## AlN, beryllium–oxygen complex (Be_Al–O_N), net charge 0 e
r2SCAN results
remark: such values missed their lab check, which had only other elements
initial-state Al 2p binding-energy shift from the perfect crystal (mean over 3 atoms 2.5 Å from the defect's centre): 0.38 eV
initial-state Al 2p binding-energy shift from the perfect crystal (mean over 2 atoms 3.6 Å from the defect's centre): -0.10 eV
initial-state Al 2p binding-energy shift from the perfect crystal (mean over 2 atoms 3.8 Å from the defect's centre): -0.09 eV